Computed values

r²SCAN+rVV10 predicts that cubic AuRb [F-43m] has a mass density of 4.14 g/cc, an E_compound − E_competing phases of 313 meV/atom and a cohesive energy Ec of 2.27 eV per atom. Experimentally, AuRb (CsCl type, Pm-3m) has a density of 6.78 g/cm³.
r2SCAN gives orthorhombic Be6PtIr2Ti3 [Immm] a mass density of 9.44 g/cc, an E_compound − E_competing phases of 105 meV/atom, a cohesive energy Ec of 5.36 eV per atom and a DOS at EF of 0.23 per eV per atom.
r2SCAN gives CrF2 [P21/c] a mass density of 3.82 g/cc and a cohesive energy Ec of 4.45 eV per atom. In experiments on it, the density is 3.79 g/cm³ (298 K) and the cohesive energy is 4.75 eV per atom (heats of formation).
r2SCAN predicts that fluorite-type NiSi2 has a mass density of 4.89 g/cc, an E_compound − E_competing phases of -29 meV/atom, a cohesive energy Ec of 5.01 eV per atom and a DOS at EF of 0.27 per eV per atom. Measurements on it find a density of 4.93 g/cm³.